- cubic Sr2Si in Fm-3m: PET-OMAD-S (machine-learned potential) Voigt–Reuss–Hill shear modulus 13.93 GPa, aggregate Young's modulus Y (VRH) 35.57 GPa, single-crystal elastic constant C11 59.70 GPa, single-crystal elastic constant C12 10.02 GPa, single-crystal elastic constant C44 9.26 GPa, isotropic Poisson ratio (VRH) 0.277